DFT results

According to HISS, a near-interfacial C atom occupying one Si site in a stack of SiO2 on the polar planes of 4H-SiC (2.3 Å into amorphous SiO2 from interface 2 (C face, (000-1), of 4H-SiC), site bonded to 4 O) (remark: one site in one model; includes a wider rearrangement of the stack; the same calculation in HSE06 missed its lab check) has a thermodynamic charge-state transition energy (+1/0) measured from the valence band top of 4H-SiC of 0.05 eV.